Calculated properties

When the L21 Ru<sub>2</sub>TiGe (100) surface is calculated with r2SCAN+rVV10, the work function φ is 3.61 eV.
We ran r2SCAN on the orthorhombic TiPdSi (001) surface (Pnma) and found that its work function φ is 4.24 eV.
We ran r2SCAN on the (10-14) surface of hR24-WB3 (R-3m) and found that its work function φ is 4.92 eV.
We ran r2SCAN+rVV10 on the orthorhombic Pd<sub>2</sub>Te (010) surface (Pnma) and found that its work function φ is 4.69 eV.
We ran r2SCAN on the orthorhombic Y<sub>5</sub>Co<sub>2</sub>Te<sub>2</sub> (001) surface (Cmcm) and found that its work function φ is 3.71 eV.
We ran r2SCAN on the orthorhombic Mn<sub>2</sub>Ir (111) surface (Cmmm) and found that its work function φ is 4.25 eV.
We ran r2SCAN on the hexagonal Pr<sub>2</sub>Co<sub>2</sub>I (0001) surface (P6<sub>3</sub>/mmc) and found that its work function φ is 3.67 eV.
We ran r2SCAN on the monoclinic Fe<sub>4</sub>Co<sub>5</sub>Ge (310) surface (C2/m) and found that its work function φ is 4.45 eV.
When the (100) surface of Ta8W (I4/mmm) is calculated with PBEsol, the work function φ is 3.91 eV.
When the (110) surface of SrPdSi (P213) is calculated with r2SCAN, the work function φ is 2.53 eV.
When Pd2NdSi(110) (Pnma, No. 62) is calculated with r2SCAN, the work function φ is 3.64 eV.
Measurements on SrRuO3 (perovskite, Pnma) find a work function of 5.2 eV. We ran r2SCAN on the (100) surface of SrRuO3 (Pnma) and found that its work function φ is 4.37 eV.
When the μ-Nb<sub>6</sub>Fe<sub>7</sub> (01-12) surface (R-3m) is calculated with r2SCAN, the work function φ is 4.16 eV.
When the hexagonal CaAcIn (10-13) surface (P6<sub>3</sub>/mmc) is calculated with PBEsol, the work function φ is 3.02 eV.
We ran r2SCAN on the Cu3Au-type PtCu<sub>3</sub> (111) surface and found that its work function φ is 4.98 eV.
When the monoclinic V<sub>4</sub>Al<sub>5</sub> (310) surface (C2/m) is calculated with r2SCAN, the work function φ is 4.38 eV.
We ran r2SCAN on the orthorhombic NiOsO<sub>4</sub> (010) surface (Cmmm) and found that its work function φ is 6.01 eV.
We ran r2SCAN on the L12 GdAl<sub>3</sub> (210) surface and found that its work function φ is 3.38 eV.
When the orthorhombic ScReAl (001) surface (Imma) is calculated with r2SCAN, the work function φ is 3.84 eV.
When the orthorhombic Mg<sub>6</sub>GaSn<sub>2</sub> (110) surface (Immm) is calculated with r2SCAN, the work function φ is 3.76 eV.
When the orthorhombic LaAg<sub>2</sub>Bi<sub>2</sub> (101) surface (Cmcm) is calculated with r2SCAN+rVV10, the work function φ is 3.79 eV.
When the rhombohedral Pt<sub>4</sub>Ag (01-15) surface (R-3m) is calculated with r2SCAN, the work function φ is 5.42 eV.
We ran r2SCAN+rVV10 on the orthorhombic Th<sub>2</sub>ZnGa<sub>3</sub> (111) surface (Fmmm) and found that its work function φ is 3.96 eV.
We ran r2SCAN on the orthorhombic ZrCoCu (021) surface (Cmcm) (treated as non-magnetic) and found that its work function φ is 3.48 eV.